Relaxed structures from a DFT study of the ligand transfer F* + AlCl(CH3)2 → Cl* + AlF(CH3)2, which hands Cl to a top La atom (originally bonded to 9 F; already with 2 Cl in place of as many F) on LaF3(0001)

They can include metastable forms and reference structures, such as a clean host or a free molecule. Learned potentials proposed many of the starting structures, and made any amorphous part.

A slab (AlC2Cl3F79H6La27), relaxed in r2SCAN+rVV10 with the first 24 atoms held:
118
Lattice="12.3864 0 0 6.1932 10.727 0 0 0 27.5" pbc="T T F"
F 9.851 0.834 6.003
F 6.738 0.966 6.004
F 1.99 1.778 6.003
F 3.66 4.408 6.004
F 12.938 4.535 6
F 8.18 5.353 6.004
F 9.845 7.982 6
F 6.738 8.114 6.003
F 14.376 8.937 6
F 10.323 3.577 6.57
F 16.513 7.152 6.57
F 10.322 10.725 6.57
F 0 0 7.025
F 6.193 3.575 7.03
F 12.386 7.151 7.018
La 8.314 2.275 7.205
La 4.007 2.389 7.205
La 12.455 2.486 7.204
La 14.505 5.848 7.205
La 10.198 5.968 7.205
La 6.259 6.062 7.205
La 8.312 9.424 7.204
La 16.392 9.543 7.204
La 12.455 9.638 7.205
F 14.444 3.569 8.011
F 8.253 7.16 8.017
F 14.458 10.725 8.017
F 2.281 0.902 8.403
F 5.847 1.164 8.422
F 10.465 1.52 8.411
F 8.457 4.477 8.389
F 12.031 4.719 8.426
F 4.274 5.084 8.416
F 14.666 8.055 8.412
F 5.831 8.302 8.408
F 10.461 8.683 8.407
F 8.125 2.147 9.621
F 12.656 2.323 9.623
F 3.968 2.627 9.611
F 14.306 5.698 9.598
F 6.467 5.959 9.602
F 10.169 6.213 9.574
F 8.076 9.347 9.618
F 12.678 9.536 9.598
F 16.426 9.786 9.634
F 4.156 0.009 10.365
F 10.324 3.589 10.355
F 16.495 7.124 10.361
La 2.117 1.185 10.832
F 6.191 3.573 10.838
La 8.293 4.786 10.789
F 12.379 7.149 10.835
La 6.158 8.286 10.836
La 14.483 8.348 10.833
La 10.288 8.373 10.815
La 6.206 1.148 10.861
La 10.303 1.245 10.851
La 12.393 4.722 10.861
La 4.079 4.774 10.854
F 6.189 10.718 11.049
F 8.249 7.178 11.217
F 14.433 3.547 11.299
F 14.481 10.716 11.294
F 10.434 5.721 12.001
F 14.564 6.151 12.046
F 12.116 9.548 12.047
F 4.24 2.14 12.08
F 12.062 2.521 12.089
F 8.443 2.629 12.095
F 5.873 5.998 12.074
F 16.572 9.135 12.109
F 8.55 9.767 12.081
F 8.175 5.28 13.13
F 10.299 0.864 13.265
F 6.593 1.062 13.267
F 1.826 1.394 13.262
F 3.787 4.508 13.273
F 10.239 8.076 13.263
F 6.554 8.373 13.26
F 14.217 8.441 13.272
F 12.541 4.909 13.368
F 4.22 0.088 13.77
F 10.263 3.577 13.795
F 4.164 7.031 13.817
F 6.19 3.596 14.131
La 10.228 5.887 14.375
La 8.289 2.342 14.514
La 12.223 2.334 14.527
La 3.989 2.412 14.487
La 6.295 6.041 14.477
La 14.488 6.013 14.474
La 16.532 9.337 14.503
La 8.431 9.633 14.485
La 12.346 9.573 14.453
F 12.326 7.137 14.833
F 6.2 10.669 14.812
F 14.262 3.604 14.915
F 14.521 10.606 14.917
F 8.338 7.245 15.055
F 8.401 4.564 15.517
F 2.577 0.898 15.665
F 10.24 1.741 15.699
F 5.722 8.037 15.697
F 14.94 7.991 15.691
F 10.413 9.008 15.685
F 11.621 4.512 15.885
Cl 4.327 4.887 16.247
Cl 6.002 1.26 16.258
H 14.382 5.407 17.383
H 13.149 6.689 17.439
Cl 12.809 2.321 17.503
Al 12.013 4.38 17.66
C 13.435 5.711 17.843
H 9.611 3.722 18.235
H 9.809 5.463 18.408
C 10.302 4.498 18.573
H 13.694 5.894 18.89
H 10.402 4.388 19.657

A slab (AlC2Cl3F79H6La27), relaxed in r2SCAN+rVV10 with the first 24 atoms held:
118
Lattice="12.3864 0 0 6.1932 10.727 0 0 0 27.5" pbc="T T F"
F 9.851 0.834 6.003
F 6.738 0.966 6.004
F 1.99 1.778 6.003
F 3.66 4.408 6.004
F 12.938 4.535 6
F 8.18 5.353 6.004
F 9.845 7.982 6
F 6.738 8.114 6.003
F 14.376 8.937 6
F 10.323 3.577 6.57
F 16.513 7.152 6.57
F 10.322 10.725 6.57
F 0 0 7.025
F 6.193 3.575 7.03
F 12.386 7.151 7.018
La 8.314 2.275 7.205
La 4.007 2.389 7.205
La 12.455 2.486 7.204
La 14.505 5.848 7.205
La 10.198 5.968 7.205
La 6.259 6.062 7.205
La 8.312 9.424 7.204
La 16.392 9.543 7.204
La 12.455 9.638 7.205
F 8.257 0.004 8.011
F 2.066 3.576 8.016
F 8.255 7.151 8.012
F 2.265 0.899 8.393
F 5.843 1.164 8.421
F 10.467 1.508 8.391
F 8.456 4.479 8.393
F 12.036 4.742 8.391
F 4.279 5.075 8.417
F 14.64 8.057 8.39
F 5.853 8.325 8.4
F 10.473 8.658 8.43
F 8.137 2.151 9.618
F 12.642 2.399 9.599
F 3.978 2.589 9.631
F 14.32 5.74 9.616
F 6.47 5.986 9.614
F 10.174 6.181 9.62
F 8.15 9.301 9.629
F 12.657 9.554 9.625
F 16.353 9.753 9.602
F 4.137 7.146 10.341
F 10.307 3.572 10.374
F 10.331 10.721 10.414
F 18.569 10.718 10.725
La 2.095 1.197 10.809
La 10.276 1.208 10.8
F 6.175 3.586 10.757
La 12.368 4.724 10.808
La 4.071 4.789 10.842
La 8.29 4.783 10.803
F 12.387 7.155 10.783
La 6.199 8.295 10.818
La 14.495 8.353 10.807
La 6.196 1.154 10.855
La 10.279 8.363 10.886
F 14.45 3.578 11.174
F 8.256 7.156 11.229
F 14.439 10.716 11.213
F 12.004 2.358 12.072
F 8.341 2.705 12.114
F 10.506 5.683 12.104
F 5.795 5.947 12.106
F 14.683 6.287 12.111
F 16.712 9.212 12.074
F 12.019 9.524 12.137
F 8.421 9.871 12.136
F 4.362 2.079 12.155
F 2.031 1.763 13.147
F 12.884 4.539 13.143
F 9.864 0.893 13.151
F 8.181 5.29 13.158
F 6.578 8.13 13.243
F 14.438 8.788 13.222
F 6.623 0.956 13.329
F 3.782 4.522 13.33
F 9.9 8.1 13.366
F 12.37 0.063 13.799
F 12.33 7.116 13.829
F 10.314 3.571 14.017
F 6.169 3.534 14.052
F 16.515 7.175 14.29
F 10.31 10.657 14.342
La 16.549 9.609 14.436
La 8.296 2.307 14.508
La 4.001 2.382 14.522
La 12.434 2.435 14.452
La 6.26 5.936 14.457
La 10.229 5.935 14.498
La 14.363 5.946 14.491
La 12.504 9.486 14.498
La 8.126 9.534 14.575
F 14.41 3.611 15.171
F 8.206 7.149 15.202
F 14.534 10.648 15.18
F 1.847 1.025 15.518
F 10.609 1.333 15.541
F 8.268 4.459 15.529
F 12.141 4.956 15.532
F 14.073 7.964 15.663
F 5.998 8.845 15.653
F 10.92 8.101 15.859
Cl 6.014 1.342 16.319
Cl 4.405 4.875 16.345
H 9.076 5.855 17.347
Cl 8.815 9.426 17.516
H 10.786 5.455 17.625
Al 10.534 8.03 17.631
C 9.986 6.164 17.869
H 12.282 9.826 18.22
H 12.965 8.207 18.391
C 12.062 8.805 18.546
H 9.771 5.997 18.93
H 11.901 8.859 19.627

A slab (AlC2Cl3F79H6La27), relaxed in r2SCAN+rVV10 with the first 24 atoms held:
118
Lattice="12.3864 0 0 6.1932 10.727 0 0 0 27.5" pbc="T T F"
F 9.851 0.834 6.003
F 6.738 0.966 6.004
F 1.99 1.778 6.003
F 3.66 4.408 6.004
F 12.938 4.535 6
F 8.18 5.353 6.004
F 9.845 7.982 6
F 6.738 8.114 6.003
F 14.376 8.937 6
F 10.323 3.577 6.57
F 16.513 7.152 6.57
F 10.322 10.725 6.57
F 0 0 7.025
F 6.193 3.575 7.03
F 12.386 7.151 7.018
La 8.314 2.275 7.205
La 4.007 2.389 7.205
La 12.455 2.486 7.204
La 14.505 5.848 7.205
La 10.198 5.968 7.205
La 6.259 6.062 7.205
La 8.312 9.424 7.204
La 16.392 9.543 7.204
La 12.455 9.638 7.205
F 14.445 3.572 8.008
F 8.254 7.158 8.015
F 14.457 10.724 8.013
F 2.275 0.9 8.425
F 5.844 1.163 8.418
F 10.471 1.521 8.415
F 8.463 4.474 8.397
F 12.025 4.718 8.416
F 4.277 5.085 8.403
F 14.659 8.057 8.405
F 5.837 8.309 8.406
F 10.466 8.681 8.414
F 8.13 2.135 9.61
F 12.663 2.341 9.625
F 3.97 2.63 9.607
F 14.308 5.696 9.59
F 6.469 5.959 9.598
F 10.173 6.208 9.58
F 8.089 9.328 9.625
F 12.679 9.55 9.606
F 16.412 9.789 9.631
F 16.505 7.137 10.328
F 4.14 0.013 10.383
F 10.324 3.58 10.387
La 6.209 1.149 10.847
F 6.189 3.578 10.825
La 12.391 4.719 10.847
La 4.087 4.789 10.822
La 8.298 4.789 10.806
F 12.391 7.157 10.833
La 6.169 8.283 10.829
La 10.286 8.369 10.833
La 14.495 8.357 10.823
La 2.104 1.196 10.873
La 10.306 1.238 10.86
F 6.194 10.709 11.016
F 8.251 7.175 11.225
F 2.063 3.559 11.305
F 14.474 10.714 11.307
F 10.447 5.739 12.013
F 14.611 6.176 12.021
F 4.241 2.135 12.067
F 12.119 2.462 12.096
F 8.388 2.608 12.074
F 5.877 6.006 12.061
F 16.597 9.143 12.104
F 12.083 9.568 12.061
F 8.536 9.779 12.108
F 8.17 5.273 13.141
F 10.244 0.854 13.25
F 3.827 4.533 13.248
F 6.524 1.084 13.278
F 12.61 4.889 13.273
F 10.213 8.087 13.293
F 6.591 8.345 13.266
F 14.223 8.467 13.253
F 1.9 1.397 13.388
F 10.239 3.554 13.695
F 4.166 7.055 13.798
F 4.167 0.1 13.869
F 6.189 3.619 14.125
La 4.057 2.461 14.433
La 10.269 5.831 14.425
La 14.488 6.012 14.43
La 8.289 2.333 14.495
La 6.287 6.053 14.466
La 16.517 9.365 14.498
La 8.408 9.562 14.514
La 12.331 9.57 14.452
La 12.206 2.438 14.573
F 12.351 7.149 14.784
F 6.227 10.686 14.771
F 14.332 3.593 14.924
F 14.491 10.601 14.921
F 8.335 7.215 15.082
F 8.419 4.516 15.521
F 10.218 1.721 15.672
F 11.704 4.518 15.688
F 5.687 8.043 15.677
F 14.926 7.974 15.679
F 10.428 9.003 15.713
F 2.686 0.953 15.919
Cl 4.286 4.928 16.249
Cl 6.002 1.29 16.259
H 7.031 9.221 17.033
Cl 12.742 1.997 17.498
H 8.719 8.877 17.489
Al 2.163 0.73 17.642
C 7.871 9.551 17.654
H 3.79 2.494 18.531
H 7.532 9.331 18.673
C 3.465 1.5 18.852
H 4.362 0.885 18.951
H 3.039 1.618 19.853

A slab (AlC2Cl3F79H6La27), relaxed in r2SCAN+rVV10 with the first 24 atoms held:
118
Lattice="12.3864 0 0 6.1932 10.727 0 0 0 27.5" pbc="T T F"
F 9.851 0.834 6.003
F 6.738 0.966 6.004
F 1.99 1.778 6.003
F 3.66 4.408 6.004
F 12.938 4.535 6
F 8.18 5.353 6.004
F 9.845 7.982 6
F 6.738 8.114 6.003
F 14.376 8.937 6
F 10.323 3.577 6.57
F 16.513 7.152 6.57
F 10.322 10.725 6.57
F 0 0 7.025
F 6.193 3.575 7.03
F 12.386 7.151 7.018
La 8.314 2.275 7.205
La 4.007 2.389 7.205
La 12.455 2.486 7.204
La 14.505 5.848 7.205
La 10.198 5.968 7.205
La 6.259 6.062 7.205
La 8.312 9.424 7.204
La 16.392 9.543 7.204
La 12.455 9.638 7.205
F 14.445 3.572 8.008
F 8.254 7.158 8.015
F 14.457 10.724 8.013
F 2.275 0.9 8.425
F 5.844 1.164 8.418
F 10.471 1.521 8.415
F 8.463 4.474 8.397
F 12.025 4.718 8.416
F 4.277 5.085 8.403
F 14.659 8.057 8.405
F 5.836 8.309 8.406
F 10.466 8.681 8.414
F 8.13 2.134 9.61
F 12.663 2.341 9.625
F 3.969 2.63 9.607
F 14.308 5.696 9.59
F 6.469 5.959 9.598
F 10.173 6.207 9.58
F 8.089 9.328 9.626
F 12.679 9.55 9.606
F 16.412 9.789 9.632
F 16.505 7.137 10.328
F 4.14 0.013 10.383
F 10.324 3.58 10.387
La 6.209 1.149 10.846
F 6.189 3.577 10.824
La 12.391 4.719 10.847
La 4.087 4.789 10.822
La 8.298 4.789 10.806
F 12.391 7.157 10.832
La 6.169 8.283 10.829
La 10.286 8.369 10.833
La 14.495 8.357 10.822
La 2.104 1.196 10.873
La 10.306 1.238 10.86
F 6.194 10.708 11.015
F 8.251 7.175 11.225
F 2.063 3.559 11.305
F 14.474 10.714 11.307
F 10.448 5.739 12.013
F 14.61 6.177 12.021
F 4.241 2.135 12.066
F 12.119 2.462 12.096
F 8.388 2.608 12.074
F 5.876 6.006 12.061
F 16.598 9.142 12.104
F 12.083 9.567 12.061
F 8.536 9.779 12.109
F 8.17 5.275 13.14
F 10.243 0.854 13.25
F 3.825 4.532 13.248
F 6.525 1.084 13.278
F 12.61 4.889 13.274
F 10.213 8.087 13.294
F 6.592 8.344 13.266
F 14.224 8.468 13.254
F 1.901 1.398 13.387
F 10.239 3.554 13.694
F 4.166 7.054 13.798
F 4.166 0.1 13.868
F 6.189 3.619 14.122
La 4.056 2.461 14.432
La 10.269 5.831 14.425
La 14.489 6.012 14.431
La 8.289 2.333 14.494
La 6.288 6.054 14.466
La 16.516 9.364 14.498
La 8.408 9.562 14.514
La 12.331 9.57 14.452
La 12.205 2.438 14.573
F 12.352 7.149 14.783
F 6.226 10.686 14.772
F 14.331 3.593 14.926
F 14.491 10.601 14.922
F 8.336 7.216 15.083
F 8.417 4.516 15.52
F 10.218 1.722 15.672
F 11.703 4.517 15.688
F 5.687 8.044 15.677
F 14.927 7.973 15.679
F 10.429 9.003 15.713
F 2.685 0.953 15.919
Cl 4.287 4.927 16.249
Cl 6.001 1.291 16.258
H 7.031 9.22 17.032
Cl 12.742 1.996 17.498
H 8.719 8.877 17.488
Al 2.163 0.729 17.641
C 7.871 9.551 17.653
H 3.788 2.494 18.534
H 7.532 9.331 18.673
H 4.363 0.884 18.948
C 3.465 1.498 18.852
H 3.04 1.613 19.854

A slab (AlC2Cl3F79H6La27), relaxed in r2SCAN+rVV10 with the first 24 atoms held:
118
Lattice="12.3864 0 0 6.1932 10.727 0 0 0 27.5" pbc="T T F"
F 9.851 0.834 6.003
F 6.738 0.966 6.004
F 1.99 1.778 6.003
F 3.66 4.408 6.004
F 12.938 4.535 6
F 8.18 5.353 6.004
F 9.845 7.982 6
F 6.738 8.114 6.003
F 14.376 8.937 6
F 10.323 3.577 6.57
F 16.513 7.152 6.57
F 10.322 10.725 6.57
F 0 0 7.025
F 6.193 3.575 7.03
F 12.386 7.151 7.018
La 8.314 2.275 7.205
La 4.007 2.389 7.205
La 12.455 2.486 7.204
La 14.505 5.848 7.205
La 10.198 5.968 7.205
La 6.259 6.062 7.205
La 8.312 9.424 7.204
La 16.392 9.543 7.204
La 12.455 9.638 7.205
F 2.065 3.576 8.044
F 8.252 7.153 8.037
F 14.456 10.724 8.041
F 2.304 0.929 8.426
F 5.855 1.115 8.407
F 10.429 1.524 8.4
F 8.503 4.49 8.405
F 12.033 4.692 8.396
F 4.241 5.108 8.392
F 14.672 8.089 8.385
F 5.846 8.277 8.402
F 10.438 8.685 8.404
F 8.049 2.218 9.617
F 12.617 2.254 9.599
F 4.147 2.657 9.604
F 6.444 5.84 9.597
F 14.237 5.818 9.583
F 10.263 6.22 9.587
F 8.046 9.369 9.618
F 12.624 9.462 9.637
F 16.482 9.791 9.628
F 4.115 0.026 10.318
F 10.332 3.563 10.348
F 4.136 7.145 10.274
La 10.31 1.229 10.832
La 12.368 4.743 10.809
La 4.136 4.804 10.808
La 8.305 4.756 10.836
La 6.158 8.315 10.826
La 14.495 8.31 10.802
La 10.305 8.396 10.838
La 2.085 1.177 10.884
La 6.16 1.17 10.854
F 12.372 7.162 10.997
F 2.084 3.58 11.123
F 6.204 3.583 11.127
F 6.191 10.704 11.109
F 8.248 7.161 11.208
F 14.445 10.702 11.217
F 10.283 5.645 12.022
F 14.776 6.054 12.03
F 5.911 6.175 12.035
F 4.063 2.078 12.09
F 8.533 2.495 12.085
F 12.242 2.566 12.062
F 16.468 9.11 12.118
F 8.621 9.696 12.094
F 11.99 9.812 12.142
F 13.877 8.203 13.132
F 10.602 0.818 13.17
F 12.508 5.205 13.163
F 6.311 1.55 13.304
F 4.344 4.544 13.251
F 8.026 4.917 13.255
F 10.399 8.031 13.285
F 6.462 8.481 13.283
F 1.79 1.132 13.384
F 10.357 3.491 13.692
F 16.42 7.13 13.84
F 4.142 0.132 14.107
F 14.426 3.614 14.282
F 14.46 10.693 14.331
La 10.345 5.774 14.443
La 6.121 6.083 14.422
La 14.37 6.065 14.427
La 12.298 2.307 14.475
La 8.326 2.425 14.505
La 4.235 2.488 14.46
La 8.387 9.506 14.549
La 12.317 9.467 14.525
La 16.553 9.463 14.52
F 8.286 7.098 14.843
F 6.29 3.715 14.878
F 6.233 10.636 14.978
F 12.305 7.093 15.099
F 14.698 8.294 15.545
F 10.248 1.491 15.595
F 12.046 4.398 15.571
F 8.911 4.402 15.708
F 5.61 7.986 15.704
F 10.378 8.866 15.72
Cl 6.163 1.061 16.326
Cl 3.973 5.022 16.265
Cl 2.236 1.528 16.488
F 7.885 9.332 16.897
H 11.569 0.513 17.625
Al 7.823 10.592 18.096
C 12.171 0.318 18.518
H 10.262 10.311 18.759
H 17.876 10.228 19.058
H 12.093 1.204 19.153
C 9.332 10.49 19.306
H 3.271 0.683 19.881
H 9.22 9.676 20.029

A slab (Cl3F78La27), relaxed in r2SCAN+rVV10 with the first 24 atoms held:
108
Lattice="12.3864 0 0 6.1932 10.727 0 0 0 27.5" pbc="T T F"
F 9.851 0.834 6.003
F 6.738 0.966 6.004
F 1.99 1.778 6.003
F 3.66 4.408 6.004
F 12.938 4.535 6
F 8.18 5.353 6.004
F 9.845 7.982 6
F 6.738 8.114 6.003
F 14.376 8.937 6
F 10.323 3.577 6.57
F 16.513 7.152 6.57
F 10.322 10.725 6.57
F 0 0 7.025
F 6.193 3.575 7.03
F 12.386 7.151 7.018
La 8.314 2.275 7.205
La 4.007 2.389 7.205
La 12.455 2.486 7.204
La 14.505 5.848 7.205
La 10.198 5.968 7.205
La 6.259 6.062 7.205
La 8.312 9.424 7.204
La 16.392 9.543 7.204
La 12.455 9.638 7.205
F 8.254 0.003 8.005
F 2.067 3.577 8.01
F 8.259 7.151 8.005
F 2.265 0.891 8.402
F 5.831 1.162 8.433
F 10.474 1.507 8.389
F 8.461 4.473 8.398
F 12.033 4.748 8.394
F 4.284 5.075 8.422
F 14.634 8.049 8.399
F 5.854 8.333 8.402
F 10.479 8.665 8.431
F 8.148 2.13 9.612
F 12.652 2.418 9.589
F 3.951 2.585 9.629
F 14.327 5.724 9.625
F 6.485 6.006 9.602
F 10.166 6.183 9.62
F 8.17 9.284 9.627
F 12.654 9.561 9.633
F 16.334 9.751 9.596
F 10.307 3.566 10.39
F 4.137 7.146 10.364
F 4.132 0.005 10.497
F 6.184 3.594 10.693
F 18.568 10.719 10.655
La 2.075 1.206 10.815
La 10.277 1.199 10.792
La 12.367 4.72 10.81
La 4.069 4.777 10.84
La 8.291 4.786 10.807
F 12.39 7.142 10.777
La 6.206 8.3 10.813
La 14.489 8.355 10.828
La 6.209 1.161 10.874
La 10.288 8.356 10.884
F 14.45 3.581 11.2
F 14.444 10.713 11.232
F 8.249 7.15 11.257
F 12.06 2.336 12.047
F 8.312 2.681 12.096
F 10.494 5.687 12.099
F 5.821 5.943 12.069
F 14.687 6.28 12.132
F 16.716 9.247 12.057
F 12.058 9.474 12.146
F 8.342 9.845 12.126
F 4.402 2.191 12.151
F 9.898 0.903 13.144
F 12.89 4.559 13.146
F 2.064 1.767 13.155
F 8.154 5.212 13.185
F 6.641 0.955 13.331
F 9.854 8.062 13.316
F 6.482 8.156 13.276
F 14.462 8.746 13.254
F 3.867 4.587 13.379
F 12.415 0.1 13.776
F 10.347 3.546 13.901
F 12.284 7.12 13.919
F 6.213 3.509 14.129
F 10.329 10.701 14.145
La 12.451 2.453 14.437
La 6.179 5.899 14.414
F 16.511 7.204 14.364
La 16.615 9.631 14.426
La 8.349 2.301 14.503
La 4.021 2.367 14.526
La 10.189 5.91 14.504
La 14.348 5.97 14.515
La 8.184 9.503 14.531
La 12.511 9.503 14.532
F 14.423 3.609 15.161
F 8.074 7.087 15.155
F 14.585 10.647 15.172
F 1.977 0.952 15.542
F 10.635 1.364 15.536
F 12.084 4.88 15.536
F 8.484 4.398 15.598
F 14.057 7.952 15.702
F 6.083 9.025 15.717
Cl 6.005 1.276 16.32
Cl 10.509 8.373 16.302
Cl 4.403 4.865 16.383

A slab (AlC2Cl3F79H6La27), relaxed in r2SCAN+rVV10 with the first 24 atoms held:
118
Lattice="12.3864 0 0 6.1932 10.727 0 0 0 27.5" pbc="T T F"
F 9.851 0.834 6.003
F 6.738 0.966 6.004
F 1.99 1.778 6.003
F 3.66 4.408 6.004
F 12.938 4.535 6
F 8.18 5.353 6.004
F 9.845 7.982 6
F 6.738 8.114 6.003
F 14.376 8.937 6
F 10.323 3.577 6.57
F 16.513 7.152 6.57
F 10.322 10.725 6.57
F 0 0 7.025
F 6.193 3.575 7.03
F 12.386 7.151 7.018
La 8.314 2.275 7.205
La 4.007 2.389 7.205
La 12.455 2.486 7.204
La 14.505 5.848 7.205
La 10.198 5.968 7.205
La 6.259 6.062 7.205
La 8.312 9.424 7.204
La 16.392 9.543 7.204
La 12.455 9.638 7.205
F 14.446 3.577 8.001
F 8.26 7.155 8.013
F 14.454 10.721 8.007
F 2.261 0.898 8.416
F 5.839 1.167 8.436
F 10.483 1.503 8.394
F 8.462 4.472 8.405
F 12.028 4.722 8.403
F 4.279 5.082 8.407
F 14.652 8.054 8.427
F 5.844 8.327 8.391
F 10.474 8.684 8.416
F 8.166 2.099 9.607
F 12.659 2.384 9.616
F 3.915 2.614 9.61
F 14.308 5.699 9.6
F 6.47 6.002 9.588
F 10.21 6.201 9.592
F 8.129 9.319 9.625
F 12.668 9.541 9.628
F 16.381 9.766 9.628
F 4.151 0.032 10.429
F 10.304 3.57 10.39
F 4.123 7.14 10.364
F 6.189 3.577 10.638
La 10.295 1.222 10.812
La 12.37 4.719 10.822
La 4.089 4.77 10.815
La 8.283 4.796 10.811
La 6.191 8.286 10.797
La 2.105 1.218 10.862
La 6.222 1.159 10.88
F 12.404 7.15 10.872
La 10.306 8.386 10.85
La 14.493 8.367 10.858
F 6.195 10.715 10.862
F 8.28 7.166 11.181
F 14.437 3.593 11.296
F 14.461 10.704 11.288
F 10.471 5.688 12.043
F 5.888 5.909 12.046
F 14.647 6.217 12.047
F 4.335 2.22 12.089
F 12.094 2.408 12.077
F 8.27 2.653 12.077
F 16.656 9.174 12.117
F 12.083 9.537 12.118
F 8.508 9.838 12.129
F 9.965 0.868 13.144
F 6.721 8.134 13.148
F 8.199 5.272 13.168
F 6.522 1.048 13.336
F 2.011 1.677 13.279
F 3.85 4.594 13.289
F 12.664 4.822 13.273
F 10.134 8.038 13.285
F 14.299 8.489 13.398
F 10.266 3.487 13.722
F 4.231 7.166 13.941
F 0.032 0.013 14.045
F 4.075 0.13 14.012
F 6.22 3.624 14.114
La 6.3 6.042 14.432
La 14.527 6.038 14.405
La 8.309 2.28 14.493
La 4.046 2.487 14.485
La 12.347 2.458 14.491
La 10.286 5.786 14.453
La 8.308 9.435 14.519
La 16.566 9.57 14.483
La 12.246 9.586 14.594
F 12.378 7.106 14.731
F 14.372 3.734 14.995
F 14.476 10.601 15.038
F 8.328 7.082 15.166
F 6.026 8.47 15.548
F 10.485 1.367 15.551
F 8.517 4.392 15.551
F 11.708 4.421 15.719
F 10.281 8.88 15.711
F 15.136 7.963 15.912
Cl 1.989 1.011 16.282
Cl 5.98 1.41 16.306
Cl 4.36 5.02 16.28
F 12.943 9.005 16.827
H 13.325 5.825 17.307
Al 14.337 8.223 17.519
H 15.643 10.406 17.805
C 13.821 6.427 18.083
C 15.52 9.492 18.399
H 14.661 5.834 18.452
H 16.52 9.078 18.567
H 13.088 6.475 18.896
H 15.155 9.821 19.376

A slab (Cl3F78La27), relaxed in r2SCAN+rVV10 with the first 24 atoms held:
108
Lattice="12.3864 0 0 6.1932 10.727 0 0 0 27.5" pbc="T T F"
F 9.851 0.834 6.003
F 6.738 0.966 6.004
F 1.99 1.778 6.003
F 3.66 4.408 6.004
F 12.938 4.535 6
F 8.18 5.353 6.004
F 9.845 7.982 6
F 6.738 8.114 6.003
F 14.376 8.937 6
F 10.323 3.577 6.57
F 16.513 7.152 6.57
F 10.322 10.725 6.57
F 0 0 7.025
F 6.193 3.575 7.03
F 12.386 7.151 7.018
La 8.314 2.275 7.205
La 4.007 2.389 7.205
La 12.455 2.486 7.204
La 14.505 5.848 7.205
La 10.198 5.968 7.205
La 6.259 6.062 7.205
La 8.312 9.424 7.204
La 16.392 9.543 7.204
La 12.455 9.638 7.205
F 14.446 3.579 8.004
F 8.261 7.155 8.014
F 14.452 10.72 8.012
F 2.257 0.9 8.415
F 5.84 1.165 8.431
F 10.481 1.502 8.403
F 8.469 4.472 8.406
F 12.027 4.719 8.409
F 4.275 5.083 8.413
F 14.658 8.054 8.408
F 5.845 8.326 8.394
F 10.467 8.683 8.411
F 8.161 2.106 9.607
F 12.661 2.384 9.622
F 3.917 2.617 9.613
F 14.292 5.72 9.605
F 6.479 5.998 9.584
F 10.221 6.205 9.589
F 8.123 9.32 9.626
F 12.657 9.519 9.622
F 16.386 9.762 9.63
F 4.139 0.036 10.404
F 10.305 3.565 10.404
F 4.136 7.129 10.352
F 6.184 3.576 10.648
La 10.285 1.214 10.83
La 12.366 4.725 10.835
La 4.086 4.769 10.832
La 8.279 4.791 10.814
La 6.188 8.283 10.806
La 14.506 8.349 10.827
La 10.294 8.387 10.833
La 2.099 1.219 10.86
La 6.212 1.165 10.866
F 12.396 7.16 10.92
F 6.192 10.713 10.881
F 8.282 7.163 11.18
F 14.43 3.591 11.307
F 14.446 10.696 11.267
F 10.446 5.69 12.033
F 5.912 5.897 12.043
F 14.661 6.207 12.049
F 4.323 2.217 12.092
F 12.095 2.403 12.091
F 8.271 2.643 12.08
F 16.652 9.163 12.122
F 12.033 9.59 12.101
F 8.516 9.83 12.128
F 6.759 8.127 13.149
F 9.947 0.834 13.165
F 8.199 5.252 13.178
F 6.521 1.05 13.322
F 1.995 1.642 13.291
F 3.872 4.585 13.296
F 12.62 4.873 13.29
F 10.188 8.056 13.3
F 14.23 8.509 13.286
F 10.267 3.466 13.71
F 4.256 7.144 13.865
F 4.074 0.129 13.977
F 6.207 10.703 14.133
F 6.222 3.605 14.173
La 10.308 5.763 14.441
La 6.312 6.045 14.443
La 14.543 6.092 14.434
La 8.313 2.272 14.498
La 12.337 2.434 14.503
La 4.03 2.49 14.489
La 8.319 9.441 14.517
La 16.501 9.494 14.519
La 12.249 9.576 14.488
F 12.365 7.138 14.822
F 14.356 3.736 14.972
F 14.419 10.588 15.041
F 8.373 7.096 15.16
F 6.008 8.38 15.545
F 10.442 1.39 15.573
F 8.54 4.389 15.558
F 11.695 4.394 15.735
F 15.013 7.998 15.725
F 10.365 8.947 15.733
Cl 2.008 1.009 16.295
Cl 5.946 1.298 16.304
Cl 4.345 5.025 16.286
